| formula | case | theory | remark | binding energy E_b of the carbon 1s level with respect to the vacuum level of the surface without adsorbates (calibrated to one measured line) [eV] |
|---|---|---|---|---|
| silylated SiO2 (α-cristobalite, (101) face) with 2.4 –OSi(CH₃)₃ and 2.4 residual OH per nm² | surface C atom (bonded to 3 H, and to C of the adsorbate; 0.2 Å above the adsorbate-free surface's top heavy atom) beside reacted HCHO (turned into C2H5O (with CH3 from the slab, on Si)), coverage 0.61 per nm² | HSE06 ΔSCF on r2SCAN+rVV10 geometries | its lab check passed, but had no case like this; one of several forms of this termination; other products may be lower | 290.04 |
| Si(100)-(2×1), with one F on each dimer atom | C atom (in C4F5; bonded to 2 C and F) of reacted hexafluorobutadiene (split into C4F5 (on Si) and F (on Si)), coverage 0.85 per nm² | r2SCAN ΔSCF on r2SCAN+rVV10 geometries | its lab check passed, but had no case like this; other products may be lower | 293.17 |